crystal	symmetry	system	functional	remark	result	experiment
TaVN2	Pmm2	uniaxial [100] strain of -2%	DFT-PBE	-	volume 10 Å³ per atom	-
InCu3O2	R-3m	-	SevenNet-0 (machine-learned potential)	doubtful: it relaxed to a cell whose proportions differ from the given one's by over 8%	volume 15 Å³ per atom	-
LiNbO3	C2/m	uniaxial [100] strain of +0.8%	DFT-PBE	-	calculated smallest direct gap 3.758 eV	unstrained LiNbO3 (R3c): smallest direct gap 3.8 eV (single crystal, optical absorption)
Ga3Al4P7	R3m	R3m order with 29% unlike pairs	DFT-r2SCAN	-	density 3.099 g/cm³; mean distance to the nearest neighbour 2.366 Å; lattice constant a 3.867 Å; lattice constant c 66.28 Å	-